Co2Fe2Mn (Fmmm) by MACE-MPA-0 (machine-learned potential) -> bulk modulus 152 GPa
Co2Lu3Mg3Y (Pm) by PET-OMat-S (machine-learned potential) -> bulk modulus 46 GPa
Hg3N2V12Zn (I4mm) by SevenNet-0 (machine-learned potential) -> bulk modulus 165 GPa
BaCuGeSr (R3m) by PBEsol -> bulk modulus 18 GPa
BiFeO4 (Cmmm) by r2SCAN -> bulk modulus 174 GPa
S8Sn3Ta (C2/m) by rVV10 -> bulk modulus 36 GPa
GeMn3Nb2 (R-3m) by HSE06 (remark: doubtful: the cell isn't fully relaxed) -> bulk modulus 136 GPa
AcLa (P4/mmm) by PBEsol -> bulk modulus 28 GPa
Al3B3N3PSb2 (P31m) by MACE-MPA-0 (machine-learned potential) -> bulk modulus 92 GPa
Se4TaTi (C2/m) by PET-OMAD-S (machine-learned potential) -> bulk modulus 50 GPa
C8Ge4Si3Sn (Fmm2) by PBEsol -> bulk modulus 191 GPa
AgC2O2 (P21/c) by PBEsol -> bulk modulus 22 GPa
Pd3Pt3Rh (R-3) by PBEsol -> bulk modulus 252 GPa
CN3Nb3Zr (P3m1) by PET-OMat-S (machine-learned potential) -> bulk modulus 284 GPa
Co4Ni3 (Immm) by PBEsol -> bulk modulus 237 GPa
Co4Pt2Cu (R-3m) by EAM (force field) -> bulk modulus 170 GPa
Ba2CI2N2 (C2/m) by PET-OMAD-S (machine-learned potential) -> bulk modulus 29 GPa
In2O7Sn2 (C2/m) by MACE-MPA-0 (machine-learned potential) -> bulk modulus 88 GPa
Ga5Ni4Ru (P4/mmm) by MACE-MPA-0 (machine-learned potential) -> bulk modulus 161 GPa
Al2MoRu3 (P4/mmm) by PET-OMAD-S (machine-learned potential) -> bulk modulus 230 GPa
LaGaAl3 (I4mm) by PET-OMAD-S (machine-learned potential) -> bulk modulus 69 GPa
Pb3S4Zn (Pm-3m) by SevenNet-l3i5 (machine-learned potential) -> bulk modulus 55 GPa
CoCu3Pt (Cm) by PET-OMat-S (machine-learned potential) -> bulk modulus 169 GPa
CN3Nb2W2 (P3m1) by PET-OMat-S (machine-learned potential) -> bulk modulus 339 GPa
Fe2Mn3Ni9Pd (Imm2) by PET-OMat-S (machine-learned potential) -> bulk modulus 157 GPa
Co2Pd2Ni3 (Imm2) by EAM (force field) -> bulk modulus 159 GPa
AlCuIrRu (P4mm) by PBEsol -> bulk modulus 232 GPa
Au2KRbS2 (Amm2) by SevenNet-0 (machine-learned potential) -> bulk modulus 9 GPa
TaNb3Ni2Si4 (Cm) by PBEsol -> bulk modulus 219 GPa
Hf3Fe2In (P4/mmm) by PBEsol -> bulk modulus 138 GPa
MgS3Zn2 (Cmc21) by PBEsol -> bulk modulus 71 GPa
Cu4Pd (C2/m) by PBEsol (remark: doubtful: it relaxed to a cell whose proportions differ from the given one's by over 8%) -> bulk modulus 176 GPa